Computed values

## 2H-WSe2 (P63/mmc) with Br on 6.25% of the Se sites (2.0×10²¹ cm⁻³), bulk layered crystal, periodic array of neutral dopants, at the undoped r2SCAN+rVV10 lattice, no spin-orbit coupling
HSE06 on r2SCAN+rVV10 geometries results
remark: not checked against measurements; the sampled k-points may miss some valleys
Fermi level position above the CBM (pristine host, same electron density, compensating jellium): 0.314 eV

## substitutionally In-doped Zn$_2$SnO$_4$ (P$_{4122}$) (6.25% of Zn sites, 1.5×10²¹ cm⁻³), periodic array of neutral dopants, site beside 6 O, at the undoped r2SCAN lattice, site symmetry 2, no spin-orbit coupling
LAK on r2SCAN geometries results
remark: not checked against measurements; another form is close in energy, and other methods may prefer it
Fermi level position above the CBM (pristine host, same electron density, compensating jellium): 1.366 eV

## In2O3 (Ia-3) with Ce on 3.12% of the In sites (9.5×10²⁰ cm⁻³), periodic array of neutral dopants, site beside 6 O, at the undoped r2SCAN lattice, site symmetry 2, no spin-orbit coupling
LAK on r2SCAN geometries results
remark: not checked against measurements; another form is close in energy, and other methods may prefer it; dopant states pin the Fermi level, so the carrier count is an estimate
height of the Fermi level above the conduction band bottom: 0.635 eV

## Sn-doped α-Ga$_2$O$_3$ (R-3c) with 3.12% of the Ga sites substituted (1.3×10²¹ cm⁻³), periodic array of neutral dopants, at the undoped r2SCAN lattice, no spin-orbit coupling
LAK on r2SCAN geometries results
remark: not checked against measurements
rigid-band Fermi level above the CBM of the pristine host at the same electron density: 1.258 eV
rigid-band density of states at the Fermi level of the undoped host at the same electron concentration: 2e+21 per eV per cm³